Calculated properties

rev-vdW-DF2//r2SCAN+rVV10 gives the reaction H(surface) + 1/2 F2(g) → F(surface) + 1/2 H2(g) on Si(110), with one H on each top Si atom, after replacing 0.8 H per nm² by F (1.25 nm² cell) (remark: r2SCAN+rVV10 missed its lab check on metals) a mean differential reaction energy over the range from zero to this coverage of -3.70 eV.
transition-state theory on ωB97M-V//r2SCAN+rVV10 gives the reaction Mo(CO)6 → MoC6O6(NH2)* (in which the surface's Si-N bond parts, with what it took from the surface in brackets) at a full inhibitor layer of 2,2,6,6-tetramethyl-3,5-heptanedione (enol) (bound by Hthd + NH2* → C11H19O2* + NH3; 1.7 per nm²), less one molecule per cell, on NH2/NH-terminated amorphous Si3N4 (4.3 NH2/nm², 4.3 NH/nm²) (A = 1.16 nm², P = 10 Pa) (remark: not checked against measurements; its edge-sharing tetrahedra may be unusually reactive; one patch of a glass that a learned potential made; the product can fall back, so it assumes a further step that takes 1 s; the reference layer relaxed to a lower form; the slab has a lower form; with estimated vibrations) a base-10 logarithm of the per-site net rate in s⁻¹ at 150 °C, assuming no competing reactions of -14.2, a base-10 logarithm of the per-site net rate in s⁻¹ at 250 °C, assuming no competing reactions of -11.6 and a base-10 logarithm of the per-site net rate in s⁻¹ at 350 °C, assuming no competing reactions of -10.5.
RPBE//rev-vdW-DF2 gives the reaction RuCp2(g) + 25/3 O3(g) → Ru(s) + 10 CO2(g) + 5 H2O(g) (remark: this method missed its lab check, putting depositions too far uphill) an electronic energy of reaction of -64.16 eV, a thermodynamic driving force as ΔG of reaction at 200 °C, each gas at 1 bar of -67.54 eV, a thermodynamic driving force as ΔG of reaction at 300 °C, each gas at 1 bar of -68.34 eV and a thermodynamic driving force as ΔG of reaction at 400 °C, each gas at 1 bar of -69.12 eV.
r2SCAN-D4/SMD//B3LYP-D4 with no outer waters predicts that the aqueous conversion of C2H7O7P2⁻ (singlet, closed by a hydrogen bond from an acidic OH to another of its oxygens, protonated at alcohol O and phosphoryl O ×3) to C2H7O7P2⁻ (singlet, protonated at alcohol O and phosphoryl O ×3) (ligand, in any protonation state: 1-hydroxyethane-1,1-diphosphonate) (remark: not checked against measurements) has a standard Gibbs free energy change at 25 °C of 25.8 kJ mol⁻¹.
HISS gives interstitial O (O_i) in alpha-Al2O3 (R-3c) (spin magnetic moments of 2 and 1 μB in charge states +2 and +1, respectively) (remark: the same atoms are lower as another defect; the spin is unsure; from an extrapolated curve; such values missed their lab check) a reorganisation energy λ for q = +2, starting at the q = +1 equilibrium geometry of 1.63 eV and a dimensionless Huang–Rhys coupling constant S for the defect relaxing in charge state +2 from its charge +1 geometry of 29.
r2SCAN-D4//ωB97X-D3(BJ) gives gaseous SnMe(OMe) (name: methoxo(methyl)tin) (remark: not checked against measurements) a vertical ionization energy of 8.17 eV, an AIE of 7.89 eV, an EA_v of 0.62 eV, an EA_ad of 0.78 eV and an E(neutral) − E(anion) at the anion's equilibrium geometry of 0.96 eV.
rev-vdW-DF2 gives CF3* → CF2* + F* on Rh(211) (remark: not checked against measurements) a surface reaction energy ΔE, each adsorbate in its own cell of -0.81 eV.
r2SCAN on HSE06 geometries predicts that a substitutional C impurity at the B site (CB) in h-BN (at the measured lattice, charge 0, spin 1/2, about C3v symmetry, nucleus: B with 3 N at 1.44 to 1.45 Å, 3.54 Å from the atom with the most spin, mean of 3 alike) has a C_Q(¹¹B) of 3.74 MHz and a Voronoi spin population of the atom of 0.001 electrons.
r²SCAN predicts that an O atom (bonded to 3 In and 1 Zn; 3.06 Å from the defect) at an O vacancy (charge +2; the missing O was bonded to 4 In; nearest metals In at 2.1 Å, In at 2.2 Å, In at 2.3 Å, In at 2.3 Å and In at 3.4 Å) in amorphous oxide of In and Zn in the atomic ratio 5:1 (remark: not checked against measurements; a learned potential made the glass; includes a lasting rearrangement of the glass; without the cell's charged background, about 0.2 eV higher per unit of positive charge; with the core hole its sign may differ) has an initial-state ΔBE(O 1s) vs. the O mean in the defect-free film of 0.09 eV and an initial-state ΔBE(O 1s) vs. the same atom without the defect of -0.21 eV.
CCSD(T) with measured sublimation enthalpies gives the reaction Mo(PhEt)2(g) + 22 CH3CH2OH(g) → Mo(s) + 22 CH3CHO(g) + 16 CH4(g) (PhEt: ethylbenzene) an enthalpy of reaction at 298 K of 1.60 eV.
optB88-vdW//rev-vdW-DF2 predicts that the reaction Ni(tmeda)Cl2(g) + 2 SiH4(g) → NiSi(s) + tmeda(g) + SiCl2(g) + 4 H2(g) (tmeda: tetramethylethylenediamine) (remark: this method missed its lab check, putting depositions too far uphill) has an electronic energy of reaction of -0.45 eV, a thermodynamic driving force as ΔG of reaction at 200 °C, each gas at 1 bar of -2.64 eV, a thermodynamic driving force as ΔG of reaction at 300 °C, each gas at 1 bar of -3.03 eV and a thermodynamic driving force as ΔG of reaction at 400 °C, each gas at 1 bar of -3.44 eV.
r2SCAN+rVV10 predicts that ZrO2:Ti (12.5 cat%) in the monoclinic P21/c phase (in-plane lattice fixed to the polar phase's (001) plane at -2% biaxial strain, most stable orientation of this phase, one Zr28Ti4O64 special quasirandom structure) has a calculated density of 5.861 g/cm3 and an effective polar-mode frequency of 353 cm-1.
B2GP-PLYP-D3(BJ)//ωB97X-D3(BJ) gives the gas-phase ion-pair formation e⁻ + SiMe3(OEt) → SiMe2(OEt)⁺ + CH3⁻ + e⁻ (remark: not checked against measurements) a 0 K thermochemical threshold energy of 9.77 eV.
r2SCAN with half a core hole gives an O atom (neighbours Zn at 1.89 Å (which has 4 O), In at 2.06 Å (5 O), In at 2.14 Å (5 O), In at 2.52 Å (6 O); 3.4 Å from the defect) at an O vacancy (charge 0; the missing O was bonded to 2 In, 1 Ga and 1 Zn; nearest metals In at 1.5 Å, In at 1.7 Å, Ga at 2.3 Å, Zn at 2.9 Å and Ga at 3.4 Å) in amorphous In-Ga-Zn oxide (In:Ga:Zn = 3:1:2) (1 eV broadening, energy scale calibrated to ZnO's measured peak) (remark: such values missed their lab check; a learned potential made the glass; includes a lasting rearrangement of the glass) an oxygen K-edge photoabsorption onset (defined by σ reaching 0.25 Mb) of 531.28 eV, an E_centroid (O K-edge XAS, 528–548 eV) of 538.68 eV, an O K-edge XAS peak position (1st of 4 peaks) of 533.6 eV, a photon energy of O K-edge absorption peak 2 of 4 of 537.4 eV, an energy of the 3rd of 4 absorption maxima at the oxygen K edge of 540.4 eV and an energy of the 4th of 4 peaks in the oxygen K-edge X-ray absorption spectrum of 546.9 eV.
HSE06 predicts that a near-interface Si dangling-bond defect (two Ge neighbors, one Si neighbor) in HfO2/SiO2/strained Si0.75Ge0.25(001) (lattice-matched in plane to Si) (0.6-Å depth in Si0.75Ge0.25 relative to interface 4, where the lower (001) face of Si0.75Ge0.25 meets SiO2) (remark: one site in one model; shallow levels aren't counted) has a most stable defect charge state with the Fermi energy at the valence-band maximum of Si0.75Ge0.25 of 0.00 e and a stable charge state for the Fermi level at the Si0.75Ge0.25 conduction band minimum of -1 e.
PBE0-D3(BJ) predicts that the gas-phase reaction TiH(NEtMe)3 → Ti(NEtMe)2 + HNEtMe (remark: not checked against measurements) has a ΔH_rxn at 298 K of 224.9 kJ mol⁻¹ and an entropy change of the reaction at 298 K and 1 bar of 208 J/(mol K).
r2SCAN-D4/SMD//B3LYP-D4 predicts that acid hydrolysis of the Ta–O bond in the Ta2O5 cluster model TaO(OH)2-OTaO(OH)2 by aqueous H3O⁺ (explicit solvation by 3 extra waters, 1 molar etchant, hydrolytic mechanism) (remark: this method missed its lab check; includes the metal's uptake of water; the metal may hold too few waters; forms with a further bridge, which can be much lower, were left out) has a reactant-complex free energy at 25 °C, referenced to the free reactants of -76.9 kJ mol⁻¹, a ΔG(separated reactants → TS) at 25 °C for Ta–O rupture of -1.5 kJ mol⁻¹ and a G(product complex) − G(separated reactants) at 25 °C of -8.0 kJ mol⁻¹.
transition-state theory on r2SCAN+rVV10 predicts that the reaction Ru(tmm)(CO)3 → Ru(tmm)(CO)2* + CO (Ru(tmm)(CO)3 = tricarbonyl(trimethylenemethane)ruthenium) at a full inhibitor layer of (dimethylamino)trimethylsilane (bound by SiMe3(NMe2) + H* → SiC3H9* + C2H7N; 2.5 per nm²), less one molecule per cell, on native-oxide model for ruthenium consisting of a disordered RuO2 layer on Ru(0001) with 3.8 OH per square nanometre (A = 1.57 nm², P = 10 Pa) (remark: not checked against measurements; from a constrained structure, not a true saddle; one patch of a glass that a learned potential made; the true top may be higher; with estimated vibrations) has a base-10 logarithm of the per-site net rate in s⁻¹ at 150 °C, assuming no competing reactions of -5.7, a base-10 logarithm of the per-site net rate in s⁻¹ at 250 °C, assuming no competing reactions of -4.9 and a base-10 logarithm of the per-site net rate in s⁻¹ at 350 °C, assuming no competing reactions of -4.3.
ωB97M-V//ωB97X-D3(BJ) predicts that the gas-phase dissociative ionization e⁻ + MoCl4(OtBu) → MoCl4⁺ + OtBu + 2 e⁻ (remark: not checked against measurements) has a 0 K thermochemical threshold energy of 11.39 eV.
rev-vdW-DF2 gives a single Ni-for-Sc substitution 0.2 Å under the mixed Al–Sc termination of Al3Sc(111) (remark: this method missed its lab check on pure metals) a substitutional defect formation energy E_f (μ_Ni from ferromagnetic bulk Ni, μ_Sc from bulk Sc) of 1.40 eV and a segregation energy relative to the equivalent site 4.9 Å below the surface (negative if this site is favored) of -0.53 eV.
r²SCAN gives a substitutional Ru impurity at the Nb site (RuNb) in Nb4N3 (I4/mmm) (lowest-energy inequivalent site) (remark: not checked against measurements) a solution energy of Ru relative to bulk Ru and bulk Nb of 2.36 eV.
HSE06 (partly with r2SCAN force constants) + T-matrix and Boltzmann transport predicts that a substitutional La impurity at the Si site (LaSi) in 4H-SiC (polytype 4H, cubic (k) Si site, charge state -1, N_def = 1E20 cm^-3, direction-averaged, carrier scattering of phonons omitted) (remark: the same calculation in r2SCAN missed its lab check on dopants that give free carriers; from a small supercell, whose images affect the defect strongly) has a phonon thermal conductivity at 300 K with the defect's mass mismatch but unchanged force constants of 166 W m-1 K-1.
r2SCAN+rVV10 gives (Nb, N)-codoped Pbcn HfO2 with 6.25% of the cations replaced by Nb and 3.12% of the anions by N (stress-free, Hf30Nb2O62N2 SQS supercell, one configuration) (remark: not checked against measurements) a computed bandgap energy (counting any defect levels) of 3.84 eV.
optB88-vdW//rev-vdW-DF2 predicts that CH2CN* → CHCN* + H* on Cu(111) (remark: not checked against measurements) has a surface reaction energy ΔE, each adsorbate in its own cell of 0.70 eV.
r2SCAN+rVV10 with PBEsol's Born charges and ε∞ gives an anatase TiO2 supercell of 8 formula units with 1 Ca and 2 Ta substituting for Ti (lowest-energy configuration found, relaxed to zero stress, space group P1, parent anatase axes with a ≤ b, single domain at 0 K and constant strain) (remark: this method missed its lab check; the cell is polar, so this may be a frozen ferroelectric's response) a ⟨ε_s⟩ of 37.0, an ε_s along a of 37.5, a zero-frequency dielectric constant for E ∥ b of 51.5 and a static dielectric constant along c of 22.1.
r²SCAN gives an O atom (neighbours Ga at 1.93 Å (which has 5 O), In at 2.22 Å (5 O), In at 2.27 Å (4 O), In at 2.34 Å (6 O); 2.65 Å from the defect) at an O vacancy (charge +1; the missing O was bonded to 1 In and 3 Zn; nearest metals Zn at 2.0 Å, In at 2.1 Å, Zn at 2.2 Å, Zn at 2.5 Å and Zn at 3.4 Å) in amorphous InGaZnO4 (remark: not checked against measurements; a learned potential made the glass; it may ionize in a larger cell; this form is never the stable one in HSE06) a ¹⁷O isotropic hfcc of -87.0 MHz, a ¹⁷O HFC tensor principal value of least magnitude of -77.0 MHz, an intermediate-magnitude principal component of the oxygen-17 hyperfine interaction of -77.0 MHz and a largest-magnitude principal value of the ¹⁷O hyperfine tensor of -105 MHz.
rev-vdW-DF2 predicts that CH2CH* dissociation into CH2C* + H* on ScSi(010) (Sc/Si termination, c < a < b setting) (remark: this method missed its lab check) has an activation barrier relative to the adsorbed reactant of 0.88 eV.
PBEsol predicts that oxygen-deficient Al-doped rutile TiO2 (2 Ti-site Al and 1 O vacancy in 16 f.u.) (epitaxial (110) film at 50% of the coherent strain on MoO2, lowest in energy of the configurations tested, space group Cm, referred to ideal rutile axes, a ≤ b) (remark: the same calculation in PBEsol on the r2SCAN+rVV10 structure missed its lab check; the rutile cell can't hold a distortion that may lower it; for one orientation of the dopants) has an electronic dielectric constant along a of 5.98, a high-frequency dielectric constant along b of 5.98 and a high-frequency relative permittivity parallel to the c axis of 7.49.
scalar-relativistic r2SCAN predicts that an isolated pair of neutral Hg and Bi atoms (lowest electronic state found, the interaction energy over the bare nuclei's repulsion) (remark: not checked against measurements; lacks spin-orbit coupling, which matters here) has a screening function of the repulsive pair potential at 2 Å of 0.000127, a screening function of the repulsive pair potential at 2.2 Å of 5.93e-05, a screening function of the repulsive pair potential at 2.4 Å of 2.76e-05, a screening function of the repulsive pair potential at 2.6 Å of 8.39e-06, a screening function of the repulsive pair potential at 2.8 Å of -4.2e-07 and a screening function of the repulsive pair potential at 3 Å of -3.93e-06.
r2SCAN+rVV10 predicts that tetragonal (P42/nmc) Hf0.5Zr0.5O2 with Al on 12.5% of the cation sites and compensating vacancies on 3.12% of the O sites (clamped to the polar phase's (001) plane at -2% biaxial strain, in its own lowest orientation, one quasi-random Hf14Zr14Al4O62 cell) (remark: not checked against measurements; the tetragonal cell is distorted, and is tetragonal only on average) has a mean high-frequency relative permittivity of 4.70.
HSE06 + transition-state theory with a kT/h prefactor predicts that a C dangling bond back-bonded to three Si atoms near the interface of SiO2 on the polar faces of 4H-SiC (model 3) (0.8 Å into the 4H-SiC from interface 2, the C face, (000-1), of 4H-SiC against SiO2, total charge +1, reaction: C-H → bare C + H in a nearby bond) (remark: one path at one site in one model; the bonds that change differ from those named; this method missed its lab check) has a zero-point-corrected log10 of the reverse reaction rate in s⁻¹ at 125 °C of 3.8 and a zero-point-corrected log10 of the reverse reaction rate in s⁻¹ at 400 °C of 7.8.
r2SCAN with HSE06 band edges predicts that a substitutional Pd impurity at the Ge site (PdGe) in ordered Ge0.25Si0.75 (P-4m2) (ordered alloy, chemical potentials referenced to the elemental phases) (remark: not checked against measurements) has a formation energy ΔE_f with the Fermi level at the center of the bandgap of 0.99 eV and a lowest-formation-energy charge state at midgap of 0.00 e.